First-principles data

orthorhombic ordered MoS0.5Te1.5 (Pmn21), 2D form, 2L by r²SCAN+rVV10 => hole conductivity effective mass (directional harmonic mean) 1.534 mₑ
monoclinic ordered Ga0.4Al0.6P0.2Sb0.3As0.5 (C2) by r2SCAN meta-GGA => hole conductivity effective mass (directional harmonic mean) 0.212 mₑ, Ga2Al3PAs4–Ga2Al3PSb4 mixing energy (Imm2 endmembers as reference) 19.03 meV atom⁻¹
orthorhombic ordered Rb0.75K0.25Na0.5Li0.5Te (Fmm2) by WC (remark: doubtful) => hole conductivity effective mass (directional harmonic mean) 0.941 mₑ
monoclinic BaHBrCl (Pm) by DFT (PBEsol) (remark: doubtful) => hole conductivity effective mass (directional harmonic mean) 1.022 mₑ
Cs2ThIBr5 (I4mm) by BEEF-vdW (remark: doubtful) => hole conductivity effective mass (directional harmonic mean) 1.428 mₑ
CsKTe3 (Cmc21) by vdW-DF-cx => hole conductivity effective mass (directional harmonic mean) 0.600 mₑ
RbCl2F (Cm) by DFT (PBEsol) (remark: doubtful) => hole conductivity effective mass (directional harmonic mean) 4.198 mₑ
monoclinic K6H4ClF (C2/m) by DFT (PBEsol) (remark: doubtful) => hole conductivity effective mass (directional harmonic mean) 2.847 mₑ
calcite-type indium borate by DFT (PBEsol) => hole conductivity effective mass (directional harmonic mean) 1.556 mₑ
KCuC2 (P4/mmm) by HSE06 hybrid DFT => hole conductivity effective mass (directional harmonic mean) 1.049 mₑ
monoclinic ordered HfS1.6Se0.4 (C2/m) by r²SCAN+D3(BJ) => hole conductivity effective mass (directional harmonic mean) 0.789 mₑ
Cs2BaZnCdS4 (Cm) by DFT (PBEsol) (remark: doubtful) => hole conductivity effective mass (directional harmonic mean) 0.930 mₑ
4H-silver iodide (P63mc), 2D form, 2L by r²SCAN+D3(BJ) => hole conductivity effective mass (directional harmonic mean) 0.573 mₑ
La3ScO6 (R3) by r2SCAN meta-GGA => hole conductivity effective mass (directional harmonic mean) 1.839 mₑ, G_VRH 47.31 GPa, Young's modulus E in the Hill approximation 125.3 GPa, La2O3–Sc2O3 mixing energy (R-3c endmembers as reference) 21.99 meV atom⁻¹, VRH Poisson's ratio 0.325, isotropic aggregate V_P 5.559 km/s
monoclinic MgZn5SSe5 (Pm) by r2SCAN meta-GGA => hole conductivity effective mass (directional harmonic mean) 0.341 mₑ
α-zirconium nitride chloride, 2D form, 2L by r²SCAN+rVV10 => hole conductivity effective mass (directional harmonic mean) 0.483 mₑ